[PBEsol] Ni2Ge2STe3 [R3m] (remark: without LO-TO splitting): highest zone-center phonon frequency = 251 cm-1
[r2SCAN] Nb2Co3Cu intermetallic [R-3m] (remark: doubtful: the cells may be in different spin or electronic states, so their differences needn't come from the stated change): volume = 12.7 Å³/atom